r2SCAN+rVV10+SOC gives HfB12 (space group Fm-3m) a density of states within about 0.4 eV of the Fermi energy of 0.093 states/eV per atom. DFT (r2SCAN) predicts that neutral antisite Co on the Zr sublattice (Co_Zr) in Co2MgZr (space group Fm-3m, No. 225) (simulation box of 32 atoms) has a density of states within about 0.4 eV of the Fermi energy of 0.771 states/eV per atom, a spin polarization ratio near the Fermi energy of -26.04 %, a net spin magnetisation per cell of 6.985 μB and a largest atomic spin magnetic moment of 2.092 μB. DFT (r2SCAN) predicts that Si8Ta6Ti3Zr (space group P1, No. 1) has a density of states within about 0.4 eV of the Fermi energy of 0.385 states/eV per atom and a formation energy referenced to the P21/c phases of Ti2Ta3Si4 and Zr2Ta3Si4 of 2.847 meV per atom. optB86b-vdW predicts that neutral antisite Ge on the Ti sublattice (Ge_Ti) (4-fold site) in Ge2Ti3 (space group P4/mbm, No. 127) (simulation box of 30 atoms) has a density of states within about 0.4 eV of the Fermi energy of 0.747 states/eV per atom. GAM gives neutral interstitial Cu (Cu_i) in Ni5O8 (space group R-3m, No. 166) (simulation box of 26 atoms) a density of states within about 0.4 eV of the Fermi energy of 0.553 states/eV per atom, a spin polarization ratio near the Fermi energy of 6.93 %, a net spin magnetisation per cell of 6.247 μB and a largest atomic spin magnetic moment of 1.197 μB. r2SCAN+SOC gives Mo on the Ru site (Mo_Ru) in WC-type ruthenium monoboride (1 out of 18) a density of states within about 0.4 eV of the Fermi energy of 0.320 states/eV per atom. hybrid DFT (HSE06) predicts that neutral interstitial H (H_i) in BaCuSi (space group P4/nmm, No. 129) (simulation box of 24 atoms) has a density of states within about 0.4 eV of the Fermi energy of 0.424 states/eV per atom. MS-B86bl gives the neutral Ba vacancy (V_Ba) (next to 6 Ag and 1 Ga) in Ag3Ba4Ga (space group Pmm2, No. 25) (simulation box of 32 atoms) a density of states within about 0.4 eV of the Fermi energy of 0.767 states/eV per atom. DFT (LDA) gives Ag on the Pt site (Ag_Pt) (next to 4 Co and 8 Fe) in CoFe4Pt3 (space group C2/m, No. 12) (1 out of 12) (remark: doubtful: the result may owe much to the strain of another method's geometry) a density of states within about 0.4 eV of the Fermi energy of 0.905 states/eV per atom and a spin polarization ratio near the Fermi energy of -44.73 %. hybrid DFT (HSE06) predicts that neutral antisite La on the Ag sublattice (La_Ag) (4-fold site) in Ag3InLa2Zn4 (space group P-4m2, No. 115) (simulation box of 30 atoms) has a density of states within about 0.4 eV of the Fermi energy of 0.555 states/eV per atom. DFT (r2SCAN) gives Co substituting for Ru (14-fold site) in Ru6GeSi5 (space group Pmmm) (1 in 12) a density of states within about 0.4 eV of the Fermi energy of 0.267 states/eV per atom. rev-vdW-DF2 predicts that Br6IrLi2 (space group R-3, No. 148) has a density of states within about 0.4 eV of the Fermi energy of 0.659 states/eV per atom. DFT (r2SCAN) predicts that Al3Cu7Pd2 (space group Imm2, No. 44) has a density of states within about 0.4 eV of the Fermi energy of 0.311 states/eV per atom. DFT-PBEsol predicts that AlCu4GaNb2 (space group P4/mmm, No. 123) has a density of states within about 0.4 eV of the Fermi energy of 0.519 states/eV per atom and a formation energy referenced to the P4/mmm phases of NbCu2Al and NbCu2Ga of -2.489 meV per atom. vdW-DF2 predicts that Pd13Si2 (space group P-1, No. 2) has a density of states within about 0.4 eV of the Fermi energy of 0.830 states/eV per atom. mBEEF predicts that Au on the Cu site (Au_Cu) in Cu2YZn3 (space group P6/mmm, No. 191) (1 out of 12) has a density of states within about 0.4 eV of the Fermi energy of 0.434 states/eV per atom.